| Crystal | Space group | Case | Method | Remark | Result | expt. |
|---|---|---|---|---|---|---|
| ZnSb2 (001) | P2_1/c, #14 | 4.3 Å thick layer | HSE06 hybrid DFT | - | calculated band gap 0.82 eV | - |
| Nb4Ta4CN3 | P3m1, #156 | neutral interstitial N, supercell size: 48 atoms | HSE06 hybrid DFT | - | density of states within about 0.4 eV of the Fermi level 0.348 states/eV per atom | - |
| ZnAuFe | P4/nmm, #129 | - | SevenNet-l3i5 (machine-learned potential) | doubtful: it relaxed to a cell whose proportions differ from the given one's by over 8% | volume 14.4 Å³/atom | - |
| W3Ta | - | (010)-oriented film, around 9 Å thick, {110} surface in the parent cubic setting | DFT (PBEsol) | - | lattice constant a 3.179 Å; lattice constant b 9.002 Å; mean distance to the nearest neighbour 2.693 Å; height between the outermost atoms 6.767 Å | - |
| ULiN2 (001) | I4_1/amd, #141 | 13.8 Å thick layer | DFT-LDA | - | magnetic moment 0.25 μB/atom | - |
| ordered PbS0.25Se0.25Te0.5 | R-3m, #166 | neutral missing Se atom, relative to the pure elements, supercell of 32 atoms | SCAN | doubtful: it includes the strain energy of another functional's geometry | formation energy 2.48 eV | - |
| ordered Hf0.25Zr0.75WAg | I4mm, #107 | - | PET-OMat-S (machine-learned potential) | - | transverse speed of sound in a polycrystal 1.906 km/s; elastic Debye temperature 241.8 K | - |
| NiRhTi2Sb2 | R3m, #160 | neutral missing Ti atom (10-fold site), supercell size: 24 atoms | WC | - | density of states within about 0.4 eV of the Fermi level 0.124 states/eV per atom | - |
| Sr2SbBr (101) | I4_1/amd, #141 | 11.6 Å thick layer | DFT-LDA | - | electron affinity 1.57 eV | - |
| hafnium indium carbide MAX phase | - | Ta replacing Hf, 25% Ta doping | DFT-LDA | - | density of states within about 0.4 eV of the Fermi level 0.313 states/eV per atom | - |
| tetragonal barium titanium oxide | P4mm, #99 | W replacing Ti, 1/8 substitution | DFT (PBEsol) | doubtful | net spin moment of the cell 0.295 μB; largest spin moment on one atom 0.067 μB | - |
| Nb10Si6C | P-31m, #162 | neutral missing Nb atom (site 3 of 3), relative to the pure elements, supercell of 34 atoms | DFT-LDA | doubtful: it includes the strain energy of another functional's geometry | formation energy 3.93 eV | - |
| AuCaSrSi3 | Fmmm, #69 | neutral Ca-on-Sr antisite, relative to the pure elements, supercell of 24 atoms | MS-B86bl | doubtful: it includes the strain energy of another functional's geometry | formation energy -0.02 eV | - |
| CuGa4 | P3121 | - | PET-OMat-S (machine-learned potential) | - | volume 17.5 Å³/atom | - |
| Pt3Rh5 | P4/mmm, #123 | - | HSE06 hybrid DFT | - | density of states within about 0.2 eV of the Fermi level 1.080 states/eV per atom | - |
| HgTl2Se2 | Pbam, #55 | - | DFT (PBEsol) | - | bulk modulus 19 GPa | - |
| TiHf5NbC7 | Cm | N substituting for C (site 2 of 7), 1 in 21 | r2SCAN meta-GGA | - | lattice constant a 5.603 Å; lattice constant b 3.235 Å; lattice constant c 18.54 Å; mean distance from the doped site to its 6 nearest neighbours 2.273 Å; change in volume per atom -0.267 % | - |
| Ni6HfSb | P4/mmm, #123 | - | DFT (PBEsol) | - | density of states within about 0.4 eV of the Fermi level 0.534 states/eV per atom | - |
| AgCl (silver monochloride) | P4_2/mnm, #136 | (110) slab, 22.5 Å thick layer | HISS | doubtful: the cells may differ in a second way, such as a distortion that only some of them made, so their differences needn't come from the stated change | ionization potential 7.41 eV | AgCl (Fm-3m): ionisation energy 7.55 eV (UPS) |
| AgCoY4 (100) | C2/c, #15 | 8.1 Å thick layer | r2SCAN meta-GGA | doubtful: the cells may differ in a second way, such as a distortion that only some of them made, so their differences needn't come from the stated change | work function 3.15 eV | - |
| Cd3SeTe2 | Cc, #9 | - | BEEF-vdW | - | calculated widest gap near the Fermi level 0.607 eV; calculated gap between filled and empty levels 0.607 eV | - |
| BeLi2Ge | Imm2, #44 | - | r2SCAN meta-GGA | - | bulk modulus 61 GPa | - |
| V2TiC (010) | Cmcm, #63 | 8.6 Å thick layer | rMS-RPBEl | doubtful: it includes the strain energy of another functional's geometry | surface energy 2.57 J/m2 | - |
| orthorhombic magnesium germanium nitride | Pna2_1, #33 | Ir replacing Ge, 1/8 substitution | MS2 | - | net spin moment of the cell 1 μB; largest spin moment on one atom 0.421 μB | - |
| Pd9Y2La | P4/mmm, #123 | neutral missing Pd atom (site 1 of 4), relative to the pure elements, supercell of 24 atoms | HSE06 hybrid DFT | doubtful: it includes the strain energy of another functional's geometry | formation energy 1.54 eV | - |
| Mg2HgSnS3Te | Imm2, #44 | - | r2SCAN meta-GGA | - | mean distance from Sn to its 4 nearest neighbours 2.839 Å | - |
| ZnMn2O6 | P-31m, #162 | - | PBEsol+SOC | - | density of states within about 0.4 eV of the Fermi level 0.448 states/eV per atom; largest spin moment on one atom 2.147 μB; largest orbital moment on one atom, in size 0.019 μB | - |
| In5Hf2 (100) | P4/mbm, #127 | 15.3 Å thick layer | HSE06 hybrid DFT | - | density of states within about 0.2 eV of the Fermi level 0.538 states/eV per atom | - |
| ordered In0.5Ga0.5As0.5P0.5 | P1, #1 | - | r²SCAN+D4 | - | energy of mixing from InGaP2 and InGaAs2 in the Cmmm structure 3.539 meV/atom | - |
| Ti5PtZn2 | I4/mmm | (100) surface, 5.7 Å film | HISS | - | calculated band gap 0.00 eV | - |
| SrCsSbBr6 (11-20) | P312, #149 | 15.2 Å thick layer | DFT-LDA | doubtful: the cells may differ in a second way, such as a distortion that only some of them made, so their differences needn't come from the stated change | calculated smallest direct gap 2.627 eV | - |
| Cs2BaCd2S4 | C2/m | - | MGGAC | - | calculated band gap 2.79 eV | - |